Computed values

Crystal & Symmetry & System & Theory & Remark & Result \\
\hline
GaN (gallium(III) nitride) & - & Pb atom occupying a Ga lattice site, -1 charge state, 1 × 10²⁰ defects per cm³, excluding phonon scattering by free carriers & HSE06 (partly with r2SCAN force constants) + T-matrix and Boltzmann transport & the same calculation in r2SCAN missed its lab check on dopants that give free carriers; the defect's scattering is probably a little low & mean phonon-defect scattering rate (1 THz) 0.56 ns⁻¹; mean phonon-defect scattering rate (1.5 THz) 7.1 ns⁻¹; mean phonon-defect scattering rate (2 THz) 230 ns⁻¹; mean phonon-defect scattering rate (3 THz) 82 ns⁻¹; mean phonon-defect scattering rate (4 THz) 58 ns⁻¹; mean phonon-defect scattering rate (6 THz) 75 ns⁻¹ \\
3C-silicon carbide & F-43m & Y atom occupying a Si lattice site, q = +1, S = 2/2, without phonon–carrier scattering, n_def = 1×10²⁰ cm⁻³ & PBEsol (partly with r2SCAN force constants) + T-matrix and Boltzmann transport & the same calculation in r2SCAN missed its lab check on dopants that give free carriers; the defect's scattering is probably a little low; leaves out scattering by the defect's spin or reorientation; from a small supercell, whose images affect the defect strongly & mean phonon-defect scattering rate (2 THz) 5.5 ns⁻¹; mean phonon-defect scattering rate (3 THz) 140 ns⁻¹; mean phonon-defect scattering rate (4 THz) 470 ns⁻¹; mean phonon-defect scattering rate (6 THz) 76 ns⁻¹; mean phonon-defect scattering rate (8 THz) 120 ns⁻¹; mean phonon-defect scattering rate (12 THz) 98 ns⁻¹ \\
Si (silicon) & - & substitutional Ir atom, -1 charge state, 1 × 10²⁰ defects per cm³, excluding phonon scattering by free carriers & r2SCAN + T-matrix and Boltzmann transport & this method missed its lab check on dopants that give free carriers; rough, as its electronic state depends on the k-points & mean phonon-defect scattering rate (1 THz) 12 ns⁻¹; mean phonon-defect scattering rate (1.5 THz) 1100 ns⁻¹; mean phonon-defect scattering rate (2 THz) 150 ns⁻¹; mean phonon-defect scattering rate (3 THz) 280 ns⁻¹; mean phonon-defect scattering rate (4 THz) 140 ns⁻¹; mean phonon-defect scattering rate (6 THz) 120 ns⁻¹ \\
GaAs (gallium(III) arsenide) & - & Ta at an interstitial site, q = +2, S = 3/2, without phonon–carrier scattering, n_def = 1×10²⁰ cm⁻³ & r2SCAN + T-matrix and Boltzmann transport & this method missed its lab check on dopants that give free carriers; the defect's scattering is probably a little low; leaves out scattering by the defect's spin or reorientation & mean phonon-defect scattering rate (0.5 THz) 0.096 ns⁻¹; mean phonon-defect scattering rate (1 THz) 2.2 ns⁻¹; mean phonon-defect scattering rate (1.5 THz) 19 ns⁻¹; mean phonon-defect scattering rate (2 THz) 83 ns⁻¹; mean phonon-defect scattering rate (3 THz) 110 ns⁻¹; mean phonon-defect scattering rate (4 THz) 25 ns⁻¹ \\
α-aluminum oxide & R-3c & Si at an interstitial site, +2 charge state, 1 × 10²⁰ defects per cm³, excluding phonon scattering by free carriers & r2SCAN + T-matrix and Boltzmann transport & this method missed its lab check on dopants that give free carriers; the defect's scattering is probably a little low & mean phonon-defect scattering rate (2 THz) 2.9 ns⁻¹; mean phonon-defect scattering rate (3 THz) 17 ns⁻¹; mean phonon-defect scattering rate (4 THz) 87 ns⁻¹; mean phonon-defect scattering rate (6 THz) 370 ns⁻¹; mean phonon-defect scattering rate (8 THz) 320 ns⁻¹; mean phonon-defect scattering rate (12 THz) 280 ns⁻¹ \\
GaSb (gallium antimonide) & - & Zn at an interstitial site, 1 × 10²⁰ neutral defects per cubic centimeter & PBEsol (partly with r2SCAN force constants) + T-matrix and Boltzmann transport & the same calculation in r2SCAN missed its lab check; from a small supercell, whose images affect the defect strongly; the host's gap nearly or wholly closes in this functional & mean phonon-defect scattering rate (0.5 THz) 0.17 ns⁻¹; mean phonon-defect scattering rate (1 THz) 15 ns⁻¹; mean phonon-defect scattering rate (1.5 THz) 59 ns⁻¹; mean phonon-defect scattering rate (2 THz) 43 ns⁻¹; mean phonon-defect scattering rate (3 THz) 68 ns⁻¹ \\